Simulation summary

According to MACE-MPA-0 (machine-learned potential), Sc₄SbS₃ in I4/mmm has an isotropic shear modulus μ (Hill approximation) of 49.06 GPa, a VRH-averaged elastic modulus E of 122.2 GPa, a stiffness matrix element C11 of 191.5 GPa, a stiffness matrix element C12 of 19.72 GPa, a stiffness matrix element C13 of 23.08 GPa and a stiffness matrix element C33 of 206.7 GPa.

At the MACE-MPA-0 (machine-learned potential) level, ZrNb2CrC4 in R3m shows an isotropic shear modulus μ (Hill approximation) of 154.7 GPa, a VRH-averaged elastic modulus E of 392.5 GPa, a stiffness matrix element C11 of 468.9 GPa, a stiffness matrix element C12 of 171.6 GPa, a stiffness matrix element C13 of 196.4 GPa and a stiffness matrix element C33 of 479.5 GPa.